Computed values

Task: estimate the rev-vdW-DF2 result for the band of the O-H stretch of weakly hydrogen-bonded OH bonded to Si (one mode per cell) at the reacting site after the step O-MoCl4* + H2S → O-MoCl3(SH)* + HCl (earlier: MoCl5 binds at O-H and loses Cl as HCl) on low-cristobalite SiO2(101) (single-silanol coverage: 4.9 nm⁻²) (1.6 nm² cell) (remark: the product may have lower forms).
Answer: mean length of the stretching bonds 0.981 Å